RuCp2 adsorbed on α-cristobalite SiO2(101) with 4.9 Si-H per nm², coverage 0.61 per nm², intact by ωB97M-V//r2SCAN+rVV10 (remark: not checked against measurements) → adsorption energy E_ads (negative = exothermic) -0.53 eV
bare (111)-oriented Rh, band of the in-plane vibration of H bonded to three Rh (the higher in wavenumber of 2 such; one mode per cell) at the reacting site after the step H2O → OH* + H* (H2O dissociates at a bond to H), 1.0 nm² cell by rev-vdW-DF2 (remark: not checked against measurements; the product may have lower forms) → per-cell infrared absorption intensity for light polarized normal to the surface 0.0 km/mol
amorphous phase of In-Ga-Zn-O with 3:1:1 cation stoichiometry, In atom (bonded to 5 O; to 4 O without the defect; 3.85 Å from the defect) at interstitial H (charge -1; as a hydroxyl; nearest metals Ga at 2.5 Å, In at 2.6 Å, In at 2.6 Å, Ga at 2.6 Å and In at 3.1 Å) by r2SCAN (remark: not checked against measurements; a learned potential made the glass; metals trap two of the electrons, and in HSE06 such forms are almost never as stable as charge +1; without the cell's charged background, about 0.2 eV higher per unit of positive charge; with the core hole its sign may differ) → In 1s BE shift (initial state only) vs. mean In BE of the defect-free film -0.07 eV, defect-induced initial-state shift in the In 1s binding energy of the same atom 0.05 eV
amorphous oxide of Ga and Zn in the atomic ratio 2:1, Ga atom (bonded to 4 O; 3.51 Å from the defect) at an O vacancy (charge 0; the missing O was bonded to 2 Ga and 1 Zn; nearest metals Ga at 1.7 Å, Zn at 1.7 Å, Ga at 2.4 Å, Ga at 3.2 Å and Ga at 3.5 Å) by HSE06 on r2SCAN geometries (remark: such values missed their lab check; a learned potential made the glass) → ⁷¹Ga quadrupole coupling C_Q (eQV_zz/h) 26.5 MHz
a rearranged form of fluorinated wurtzite ZnO(10-10), with F, after adsorbing 6.0 HF per nm², 1.34 nm² cell by r2SCAN+rVV10 (remark: a rebuilt layer, which a real surface needn't reach; from a provisional projection) → average ICOHP of the intact O–Zn back bonds before surface modification (lifted surface O bonded to 1 added H) -2.06 eV
first transition state in the aqueous cleavage of the Si-Si bond of Si(OH)-Si at a corner of a ten-atom cage cut from silicon and capped with H, as on a (111) face (a cluster model of silicon) by water (helped by H3PO4), 3 further explicit waters, etchant at 1 mol/L, associative path; at this point: Si-O forms and H transfer by ωB97M-V/SMD//B3LYP-D4 → Si-Si Wiberg bond order (bond to the leaving group) 0.70, partial charge on the central Si from IAO population analysis 0.77 e, partial charge on the leaving silicon from intrinsic atomic orbital analysis -0.02 e, Wiberg index for the partially formed Si-O bond 0.41
diamond cubic Si in Fd-3m, Te on Si's site next to Te on Si's site, in its lowest form at each charge by HSE06 → lowest of the three principal elastic dipole components, charge +1, Fermi level pinned to the VBM (positive = lattice dilation) 13.4 eV, middle of the three eigenvalues of the elastic dipole P, charge state q = +1, Fermi level pinned at the VBM, P > 0 for expansion 13.4 eV, largest eigenvalue of the defect force-dipole tensor at charge +1, with the Fermi level at the valence band edge (positive when the defect expands the lattice) 17.6 eV
amorphous In-Ga-Zn oxide (In:Ga:Zn = 1:4:1), Ga atom (bonded to 5 O; 3.12 Å from the defect) at interstitial H (charge -1; as a hydroxyl; nearest metals Zn at 2.4 Å, Ga at 2.5 Å, Zn at 2.6 Å, Ga at 2.6 Å and In at 3.1 Å) by LAK on r2SCAN geometries (remark: such values missed their lab check; a learned potential made the glass; metals trap two of the electrons, and in HSE06 such forms are almost never as stable as charge +1; includes a lasting rearrangement of the glass) → ⁷¹Ga quadrupole coupling C_Q (eQV_zz/h) -13.1 MHz
bare β-Si3N4 (0001) surface, F atom (bonded to Si of the surface) of reacted hexafluorobutadiene (split into C2F3 (on N and Si), C2F2 (on N and Si) and F (on Si)), coverage 0.67 per nm² by r2SCAN ΔSCF on r2SCAN+rVV10 geometries (remark: not checked against measurements; the surface is metastable, as it has a lower form; other products may be lower) → ΔE_B(F 1s) relative to gas-phase C4F6, F bonded to C at 1.31 Å -3.25 eV, initial-state part of the F 1s shift (relative to F bonded to C in gaseous C4F6, F-C 1.31 Å) -2.03 eV, final-state (screening) part of the F 1s shift (relative to F bonded to C in gaseous C4F6, F-C 1.31 Å) -1.22 eV
one F atom on free-standing graphene with a divacancy rebuilt as three pentagons and three heptagons, at the transition state for passing through by r2SCAN+rVV10 (remark: bonds of the sheet break open) → separation from the middle plane of the host sheet 0.00 Å, net Bader charge of fluorine -0.64 e, magnetic moment of F inside the projector-augmented-wave sphere 0.00 Bohr magnetons, shortest distance between the guest F and the C atoms of the sheet 1.37 Å, maximum displacement of the membrane atoms 0.57 Å, membrane deformation energy 4.15 eV
InP:Hg (F-43m, N_Hg = 3.1×10²⁰ cm⁻³, 1.56% of In sites), periodic array of neutral dopants, at the undoped r2SCAN+rVV10 lattice, no spin-orbit coupling by LAK on r2SCAN geometries (remark: not checked against measurements) → VBM energy of the doped crystal relative to the pristine VBM, after alignment at the host cores 0.091 eV, spectral weight retained by the valence band edge 86 %, Hg contribution to the valence band maximum 4.2 %, ΔE_CBM (doped minus undoped, host cores aligned) 0.016 eV, retained spectral weight at the conduction band minimum (CBM) 100 %, Hg contribution to the conduction band minimum 0.5 %
gas-phase reaction of RuOF4 with HN(CH3)2 giving RuO(N(CH3)2)F3 and HF by CCSD(T)//ωB97X-D3(BJ) (remark: the same calculation in ωB97M-V missed its lab check on transition metals' reaction enthalpies) → 298 K reaction enthalpy -130.9 kJ mol⁻¹
amorphous InGaZnO4 with an amorphous SiO2 overlayer, O atom (bonded to 1 Ga at 1.94 Å and 3 Zn at 1.98 to 2.09 Å; 2.9 Å from the defect's centre; 2.2 Å into the amorphous InGaZnO4 from the interface) at interstitial O (charge -2; 1.8 Å into the amorphous InGaZnO4 from the interface) in a stack by PBEsol ΔSCF on HSE06 geometries (remark: atoms' shifts narrowly missed their lab check; one small model of the interface; includes a wider rearrangement of the stack) → O 1s CLS vs. mean BE inside defect-free a-InGaZnO4 0.02 eV, oxygen 1s chemical shift excluding final-state screening, referred to the average photoemission line inside the amorphous InGaZnO4 film without the defect -0.07 eV, screening contribution to the O 1s binding-energy shift with respect to the average inside the a-InGaZnO4 without the defect 0.09 eV
SiHI2 adsorbed on Si-terminated MnP-type RhSi(011) (axes b < a < c) precovered with 4.4 CH2CHCH2 per nm², 1.58 nm² cell by optB88-vdW//rev-vdW-DF2 (remark: the same calculation in rev-vdW-DF2 missed its lab check on clean surfaces; the layer rearranges into a higher form than its reference, and a lower one may exist; an adsorbed state may be short-lived) → ΔE_ads relative to the clean surface (positive = weaker adsorption) 1.03 eV
Ga3AlP4 in P-43m, no. 215, W-on-Al substitution, an ordered alloy by HSE06 → nearest-neighbor W-P distance (charge state -1) 2.34 Å, W displacement from the ideal lattice site, charge state -1 0.01 Å
amorphous phase of In-Ga-Zn-O with 1:3:6 cation stoichiometry, O atom (bonded to 4 Zn; 3.11 Å from the defect) at an O vacancy holding one H (charge -1; as H on metal; the missing O was bonded to 1 Ga and 2 Zn; nearest metals Ga at 1.8 Å, Zn at 1.9 Å, Zn at 2.5 Å, Ga at 2.9 Å and Zn at 3.4 Å) by LAK on r2SCAN geometries (remark: such values missed their lab check; a learned potential made the glass; it may ionize in a larger cell; metals trap two of the electrons, and in HSE06 such forms are almost never as stable as charge +1) → C_Q(¹⁷O) -2.21 MHz
InP (indium monophosphide) in F-43m, no. 216, Te_P at the P core of the 90° Shockley partial dislocation, Burgers vector 1/6⟨112⟩, line along ⟨110⟩, glide plane (111), core structure: glide set, with the double-period reconstruction, one defect per 16.7 Å of line by r2SCAN (remark: not checked against measurements; includes the potential of a charged line, which depends on the cell) → (+1/-1) transition level above the bulk valence band maximum for the defect at the dislocation core 0.65 eV
perovskite GdScO3, (111) film at +2% biaxial strain, space group P21/c by LDA (remark: not checked against measurements) → energy of the strained cell relative to the stress-free cell 32.8 meV per formula unit, mean in-plane stress σ_∥ (tension positive) 3.1 GPa
hydrogen-terminated germanium (111) with one Ge-H bond per top-layer atom, etch step (*Ge)3GeH + I(g) → (*Ge)3Ge• + HI(g) (I• taking H), 1.25 nm² cell by rev-vdW-DF2//r2SCAN+rVV10 (remark: not checked against measurements; without the halogen atom's spin-orbit coupling) → adsorption energy ΔE_ads of the unreacted species (more negative = more strongly bound) -0.78 eV, overall reaction energy (isolated reactants to isolated products) -0.36 eV
Pd2Si (dipalladium silicide) in P-62m, no. 189, migration of the Pt interstitial by PBEsol on r2SCAN geometries (remark: not checked against measurements) → relative energy of the true interstitial configuration, referenced to the most stable configuration with the atom on a host site 0.07 eV
monoclinic gallium sesquioxide, defect pair of a Zn-on-Ga substitution and an Al-on-Ga substitution, charge +1, spin 1, on the Ga site with 4 O at a mean 1.84 Å and the Ga site with 6 O at a mean 2.00 Å, about C1 symmetry, nucleus: O with 2 Ga at 1.91 to 2.02 Å and 1 Zn at 2.00 Å, 3.13 Å from the atom with the most spin by r2SCAN on HSE06 geometries (remark: in a test radical the isotropic part was over 25% off the all-electron value) → isotropic ¹⁷O hyperfine constant A_iso -49.0 MHz, axial component of the ¹⁷O hyperfine tensor, (A∥ − A_iso)/2 -48.3 MHz
2H-moly disulfide, defect pair of H at an interstitial site and a Nb-on-Mo substitution, 2H polytype, at the measured lattice, charge 0 by r2SCAN (remark: such values missed their lab check, which had only other elements) → initial-state S 2p core-level binding energy shift relative to the pristine crystal for an atom 0.9 Å from the defect center 1.22 eV, initial-state chemical shift of the S 2p binding energy with respect to the defect-free host, averaged over 2 atoms located 2.5 Å from the center of the defect -0.30 eV, initial-state S 2p core-level binding energy shift relative to the pristine crystal for an atom 3.1 Å from the defect center -0.24 eV, initial-state S 2p core-level binding energy shift relative to the pristine crystal for an atom 3.4 Å from the defect center 0.07 eV, initial-state chemical shift of the Mo 3d binding energy with respect to the defect-free host, averaged over 2 atoms located 3.6 Å from the center of the defect -0.14 eV, initial-state ΔE_B(S 2p) w.r.t. perfect crystal (avg. of 2 atoms at r = 3.9 Å from defect center, lower-valued of 2 site types at this r) -0.33 eV
Co(0001) (clean surface), ordered monolayer of the alkyne C12H5F17 (R-C≡CH → RCC* + ½ H2, R = 1H,1H,2H,2H-perfluorodecyl), 3.17 molecules per nm², 1 per cell by r2SCAN+rVV10 on rev-vdW-DF2 geometries (remark: not checked against measurements) → SAM formation energy per molecule vs the unfunctionalized surface and gas-phase precursor (negative if exothermic) -3.06 eV, work function of the bare surface 5.11 eV
uncovered Cu(111) substrate, one impact of a neutral 25 eV Xe atom, incident along the normal, aimed at a point 0.1 Å from the highest Cu atom, on a line that passes 0.10 Å from Cu at the top and 1.36 Å from Cu 2.1 Å below the top, slab at 0 K by r2SCAN molecular dynamics (remark: one trajectory, not a mean) → maximum depth d_max of Xe below the topmost host atom (negative above it) -0.64 Å, minimum over time of the distance from the projectile to the nearest Cu atom 1.72 Å, max. recoil energy (target Cu atoms) 14.18 eV
Al3Sc (scandium trialuminide) in Pm-3m, no. 221, L12 structure, under a constant hydrostatic tension of 2 GPa, in tension along [111], other stresses relaxed, stress and strain counted from the hydrostatic state by r2SCAN → enthalpy per atom at 1% tensile strain relative to zero strain 1.0 meV per atom, enthalpy per atom at 2.5% tensile strain relative to zero strain 5.8 meV per atom, enthalpy per atom at 5% tensile strain relative to zero strain 21.5 meV per atom, enthalpy per atom at 7.5% tensile strain relative to zero strain 44.7 meV per atom, enthalpy per atom at 10% tensile strain relative to zero strain 73.8 meV per atom, enthalpy per atom at 12.5% tensile strain relative to zero strain 107.5 meV per atom
HfZrO4 (hafnium zirconate) in Pc, no. 7, defect pair of H at an interstitial site and a Mg-on-Hf substitution, net spin 1 μB at charge +2 and 0 μB at charge +1, in a metastable form at charge +1 by DD-r2SCAN (remark: such values missed their lab check) → vertical emission energy for radiative electron capture at charge state +2 3.93 eV
MoSi2 (moly disilicide) in I4/mmm, no. 139, freestanding (101) thin film (t = 1.19 nm), 12 atomic layers, both faces Si-terminated and cut 0.99 Å above the next Mo layer, with 7.4 O atoms/nm² adsorbed in an ordered layer on the top face by RPBE on rescaled r2SCAN geometries (remark: this method missed its lab check on elements' work functions) → average work function of the top and bottom surfaces 5.58 eV
Be-doped polar orthorhombic Hf0.5Zr0.5O2 (Pca2₁) with Be on 3.12% of cation sites and charge-compensating vacancies on 1.56% of O sites, clamped to the polar phase's (001) plane at -2% biaxial strain, in its own lowest orientation, one quasi-random Zr16Hf15BeO63 cell by r2SCAN+rVV10 → O effective coordination number 3.2, mean O bond length 2.102 Å
the reaction Si3H8* → SiH3SiHSiH3* + H* on Si-terminated PtSi(011) (axes b < a < c) precovered with 3.8 CH3 per nm², 1.58 nm² cell by r2SCAN+rVV10//rev-vdW-DF2 (remark: the same calculation in rev-vdW-DF2 missed its lab check on clean surfaces' barriers) → reaction barrier measured from the adsorbed reactant 0.18 eV, reverse barrier height, E_b,rev, from products at infinite separation on the surface 1.80 eV, apparent activation energy relative to the gas-phase reactant -0.37 eV, transition-state destabilization relative to the clean surface, both energies referenced to the gas (positive = less stable) 0.06 eV
GaN (gallium mononitride), defect pair of a vacancy on the Ga sublattice and an Al-on-Ga substitution, charge -1, C1 symmetry, atom: the defect's Al, with 4 N as neighbours by r2SCAN → on-site force constant along the stiffest axis (all other atoms fixed) 25.5 eV/Å², on-site IFC (intermediate axis, other atoms fixed) 20.3 eV/Å², on-site force constant along the softest direction (all other atoms fixed) 18.8 eV/Å²
the reaction SiCl3OH* → SiCl3* + OH* on Si-terminated tetragonal WSi2(112) precovered with 12.9 O per nm², 1.24 nm² cell by harmonic transition-state theory on optB88-vdW//rev-vdW-DF2 (remark: the same calculation in rev-vdW-DF2 missed its lab check on clean surfaces' barriers; the surface itself rearranges; may include a further rebuilding of the surface; only an estimate, as no saddle converged) → log10 of the reactive uptake coefficient at 300 °C, excluding site blocking by the layer -9.2
germanium interstitial in amorphous Zr2Al2O7, charge +4, mean over cells' lowest sites by r2SCAN (remark: a learned potential made the glass) → net Bader charge of Ge 2.55 e, total magnetisation 0.0 Bohr magnetons